Computed values

HSE06-D3(BJ)//r2SCAN+rVV10 gives benzoic acid adsorbed on amorphous SiO2 with 4.1 OH per nm² (1.45 nm² cell) (remark: not checked against measurements; one patch of a glass that a learned potential made; the slab has a lower form) a molecular adsorption energy (negative if bound) of -1.53 eV.